Calculations on BaZnSi (P63/mmc) with r²SCAN+rVV10 yield a formation energy of -0.5 eV/atom.